compound; symmetry; system; functional; theoretical band-gap energy [eV]
V2MnAl; P4_2/mmc; same cell size and shape as V2MoAl; DFT-LDA; 0.0
Cu4InGaAl2S8; Amm2; under uniaxial strain of +1% in the [100] direction; PBE0-1/3; 3.3
H4MnO2F2; C2/m; same cell size and shape as H4CuO2F2; HSE06 hybrid DFT; 4.5
InSnSb; Cm; -; DFT (PBEsol); 0.0
NiMo; Pm-3m; -; mBEEF; 0.0
BaYCuS3; Cmcm; -; vdW-DF; 1.3
ScAlBr6; Fm-3m; same cell size and shape as ScGaBr6; PBEsol+SOC; 1.3
In3Al4P4As3; R3m; -; HSE06 hybrid DFT; 1.4
Au2CdSiS3Se; Cm; -; GW (G₀W₀@HSE06); 1.9
YIrGe2; Cmcm; -; DFT-LDA; 0.0
Hf4CoNi3Si4; Pmm2; -; HSE06 hybrid DFT; 0.0
Y6FeO12; R-3; -; DFT-LDA; 0.0
CaMg5As4; P-3m1; biaxial ε_∥ = -1%, (0001) plane; HSEsol; 1.7
Ti2MoNi; Fm-3m; -; LAK; 0.0
Mo4Co2CuNi; Pmm2; -; SOGGA; 0.0
Cd2Sn2PSb3; C2; biaxial ε_∥ = +2.4%, (001) plane; SOGGA; 0.0